Computed values

formula; symmetry; system; functional; remark; formation energy [eV]
Pb2SnS3; P-3m1; neutral tin vacancy (V_Sn), 24 atoms per supercell, pure elements as reference; PBE; doubtful: it includes the strain energy of another functional's geometry; 1.2
GaAl5N6; Cm; neutral nitrogen vacancy (V_N) (site 6 of 6), 36 atoms per supercell, pure elements as reference; LDA; doubtful: it includes the strain energy of another functional's geometry; 6.6
In2GaAlO6; R3; neutral Al-on-Ga antisite, 40-atom cell, from the pure elements; LDA; doubtful: it includes the strain energy of another functional's geometry; -2.7
ordered Mg0.6Zn0.4O; C2/m; neutral oxygen vacancy (V_O) (next to 3 Mg and 3 Zn), 30 atoms per supercell, pure elements as reference; MACE-MPA-0+D3(BJ) (machine-learned potential); -; 5.8